DFT results

Within DFT-PBE, Zn substituting for Al (3-fold site) in IrAl3 (space group P63/mmc) (4.17% Zn) is found to have an electronic density of states near the Fermi level (within about 0.4 eV) of 0.204 states/eV per atom.
the GaAlPSb (11-20) surface (space group P3m1, trigonal) (8.2 Å film) was studied in hybrid DFT (HSE06), where its electron affinity equals 3.59 eV.
Within DFT (LDA), a two-dimensional crystal of WSe2 is found to have an electron affinity of 3.69 eV.
the wurtzite BeTe (11-20) surface (space group P63mc, hexagonal) (8.0 Å film) was studied in DFT-PBE, where its electron affinity equals 3.11 eV.
Within DFT-PBE, a (001)-cut slab of Ag (about 10 Å thick, with Ir for the outermost Ag) is found to have a magnetic moment of 0.53 μB per atom.
In substituting for Ag (next to 9 Ag and 3 Al) in Ag4Al (space group R-3m) (6.25% In) was studied in DFT (r2SCAN), where its electronic density of states near the Fermi level (within about 0.4 eV) equals 0.280 states/eV per atom.
Zr substituting for Hf in HfSe2 (space group P-3m1) (under -1.5% of biaxial strain in the (0001) plane, 1 in 9) was studied in PBE+D3(BJ), where its ΔE_sub equals 0.00 eV.
FeB-type TiSi was studied in DFT (LDA), where its electronic density of states near the Fermi level (within about 0.4 eV) equals 0.407 states/eV per atom.
Within DFT-PBEsol, Ni2Al5 (space group I4/mmm, tetragonal) is found to have an electronic density of states near the Fermi level (within about 0.4 eV) of 0.343 states/eV per atom.
Within DFT-PBE, the Sn2GePb (11-20) surface (space group P3m1, trigonal) (9.2 Å film) is found to have an average nearest-neighbor distance of 2.763 Å, a film thickness (nucleus to nucleus) of 7.032 Å and a shortest nearest-neighbor distance of 2.641 Å.
TiPtSi (space group Pnma, orthorhombic) was studied in DFT (r2SCAN), where its average volume per atom equals 14.7 Å^3/atom.
Within DFT (r2SCAN), YAlO3 (space group R-3c, rhombohedral) is found to have a length of lattice vector a of 5.259 Å and a unit-cell parameter c of 12.63 Å.
The (001) surface of VO2(R) (4.2 Å film) was studied in DFT-PBEsol, where its electron work function equals 4.78 eV. As measured, VO2 (P21/c) has a work function of 4.81 eV.
Within PBE0@PBE, NaSrAs (space group P-62m, hexagonal) is found to have a calculated E_g^dir of 2.288 eV.
Within PBE+D3(BJ), HfSn3S7Se (space group Pm) is found to have a length of lattice vector a of 6.384 Å, a unit cell dimension b of 3.656 Å and a unit-cell parameter c of 11.72 Å.
The (111) surface of vacancy-ordered double perovskite Rb2PdCl6 (space group Fm-3m) (5.7 Å film) was studied in DFT-PBEsol, where its electron affinity equals 5.15 eV.
Within PBE0+D3(BJ), a neutral P-on-As antisite (site 1 of 2) in Al3PAs2 (space group P3m1) (54-atom cell) is found to have a calculated max. energy gap near E_F of 2.867 eV and a calculated occupied-unoccupied gap of 2.867 eV.
Within rVV10, a Sn atom occupying a Sb lattice site in GaGe2SbTe5 (space group P3m1, trigonal) (1 in 4) is found to have an electronic density of states near the Fermi level (within about 0.4 eV) of 0.391 states/eV per atom.
Within DFT-PBEsol, the CuAu-type NaBi (110) surface (4.9 Å film) is found to have an electron work function of 3.02 eV.
A neutral O vacancy (site 2 of 3) in beta-Y2Si2O7 (33-atom cell) was studied in PBEsol0, where its calculated max. energy gap near E_F equals 5.996 eV and its calculated occupied-unoccupied gap equals 5.996 eV.
The (101) surface of rutile TiO2 (space group P42/mnm) (7.4 Å film) was studied in AM05, where its electron affinity equals 4.37 eV. Experimentally, TiO2 (rutile, P42/mnm) has an electron affinity of 4 eV (single crystal, vacuum-reduced n-type, derived using Au work function 4.9 eV, Au Schottky barrier height).
the In2PSb (11-20) surface (space group P3m1, trigonal) (8.7 Å film) was studied in DFT-PBE, where its electron affinity equals 3.65 eV.
Within DFT-PBEsol, a neutral Mo vacancy (site 1 of 2) in W3Mo2N5 (space group Cm, monoclinic) (30-atom cell) is found to have an electronic density of states near the Fermi level (within about 0.4 eV) of 0.440 states/eV per atom.
Within DFT-PBEsol, a Bi atom occupying a Te lattice site (3-fold site) in a sheet of GeSb2Se2Te2 (1 in 8) (remark: doubtful) is found to have an electron work function of 4.76 eV.